Formula & Space group & System & Theory & Result \\
\hline
Zn2AgBiO4 & Pmc21 & - & PBEsol & longest O–neighbour distance in the first coordination sphere 2.159 Å \\
TiRuO3 & R3c & at 5 GPa & r2SCAN & V/N 10.1 Å³ per atom \\